Computed values

DFT-r2SCAN run on Zn on Ga's site with added H near the interface of Si3N4 on the polar faces of GaN, 3.5 Å into the GaN from interface 1, the Ga face, (0001), of GaN against Si3N4 (remark: one site in one model; its depth differs with its charge; this method missed its lab check) finished: length of the N-H bond, charge 0 = 1.024 Å, harmonic-approximation N-H stretch wavenumber ν̃ at q = 0 = 3376 cm^-1, anharmonic N-H stretch wavenumber, charge state 0 = 3217 cm^-1, harmonic N-D stretching-mode wavenumber in the 0 charge state = 2467 cm^-1, ν_anh(N-D), charge 0 = 2382 cm^-1
DFT-r2SCAN run on a regular Si-Si bond with added NH near the interface of SiO2 on Si(001), 0.2 Å into the amorphous SiO2 from interface 2 (remark: one site in one model; this method missed its lab check) finished: length of the N-H bond, charge 0 = 1.013 Å, harmonic-approximation N-H stretch wavenumber ν̃ at q = 0 = 3509 cm^-1, anharmonic N-H stretch wavenumber, charge state 0 = 3354 cm^-1, harmonic N-D stretching-mode wavenumber in the 0 charge state = 2564 cm^-1, ν_anh(N-D), charge 0 = 2481 cm^-1